compound; symmetry; case; method; remark; result; lab value
ReMoS₂Se₂; #187; -; PBE+D3(BJ); -; density of states within about 0.2 eV of the Fermi level 0.389 states/eV per atom; -
MoNbN₂; #164; uniaxial [0001] strain of +1%; PBE; -; "density of states within about 0.2 eV of the Fermi level 0.410 states/eV per atom; energy relative to the unstrained cell 2.119 meV/atom; uniaxial stress, positive in tension 6.727 GPa"; -
Cr₂WVN₂; #99; -; LDA; doubtful; density of states within about 0.2 eV of the Fermi level 0.477 states/eV per atom; -
GeSi₃C₃Sn; #8; +1.5% (001) biaxial strain; r2SCAN; -; "density of states within about 0.2 eV of the Fermi level 0.037 states/eV per atom; energy relative to the unstrained cell 5.967 meV/atom; mean in-plane stress, positive in tension 4.557 GPa"; -
WVN2; Pmm2; -; LDA; -; "density of states within about 0.2 eV of the Fermi level 0.472 states/eV per atom; mean Fermi velocity 3.867 10⁵ m/s"; -
AuIn4; Ccce; +2% biaxial strain in the (010) plane, other dimensions held; PBEsol; -; "density of states within about 0.2 eV of the Fermi level 0.388 states/eV per atom; mean in-plane stress, positive in tension 2.282 GPa"; -
InCu₂Ag; #216; -; PBE; -; "density of states within about 0.2 eV of the Fermi level 0.277 states/eV per atom; mean Fermi velocity 12.61 10⁵ m/s"; -
RuTiLa₂O₆; #123; -; RPBE; -; density of states within about 0.2 eV of the Fermi level 0.241 states/eV per atom; -
FeCo; #38; under uniaxial strain of -1.5% in the [001] direction, other dimensions fixed; PBE; -; "density of states within about 0.2 eV of the Fermi level 0.896 states/eV per atom; spin polarisation near the Fermi level -63.10 %; largest spin moment on one atom 2.665 μB; uniaxial stress, positive in tension -5.222 GPa"; unstrained FeCo (Pm-3m): ordered moment 2.9 μB (for Fe, ordered alloy, neutron diffraction and magnetometer)
FeB-type HfSi; Pnma; +0.5% biaxial strain in the (001) plane; PBEsol; -; "density of states within about 0.2 eV of the Fermi level 0.221 states/eV per atom; energy relative to the unstrained cell 0.771 meV/atom; mean in-plane stress, positive in tension 1.645 GPa"; -
CoAuCu2Sn4; P3m1; -; PBEsol; -; density of states within about 0.2 eV of the Fermi level 0.414 states/eV per atom; -
CrNbCSi; #123; -; PBEsol; -; "density of states within about 0.2 eV of the Fermi level 0.583 states/eV per atom; mean Fermi velocity 3.510 10⁵ m/s; spin polarisation near the Fermi level 5.58 %; largest spin moment on one atom 1.671 μB"; -
Ga₂PSb; #156; fixed Al₂PSb cell; RPBE; -; density of states within about 0.2 eV of the Fermi level 0.049 states/eV per atom; -
VWC₂; #25; under +2.4% shear between [001] and [100]; SCAN; -; "density of states within about 0.2 eV of the Fermi level 0.731 states/eV per atom; mean Fermi velocity 2.941 10⁵ m/s"; -
Pd2NiGe2Si; P-4m2; -; LDA; -; density of states within about 0.2 eV of the Fermi level 0.304 states/eV per atom; -
LiInO; #123; -; rSCAN; -; density of states within about 0.2 eV of the Fermi level 0.125 states/eV per atom; -